DFT results

At the r2SCAN on r2SCAN+rVV10 geometries level, the adsorbed product of the step O-Mo(NtBu)2(NMe2)* → O-MoH(NtBu)2* + MeN=CH2 (earlier: Mo(NtBu)2(NMe2)2 binds at O-H and loses NMe2 as HNMe2) on (101) face of alpha-cristobalite SiO₂ carrying 4.9 hydroxyls per square nanometre as single silanols (coverage 0.61 × 10¹⁴ cm⁻²) (remark: the product may have lower forms) shows an adsorbate-induced vacuum level shift relative to the adsorbate-free surface of -0.43 eV.